DFT results

| Formula | Space group | Method | Result |
|---|---|---|---|
| SnGe3O6 | No. 146 | DD-PBE0 | calculated smallest direct gap 4.726 eV |
| Au3Ag7 | No. 12 | r²SCAN+D3(BJ)-ATM | density of states within about 0.2 eV of the Fermi level 0.246 states/eV per atom |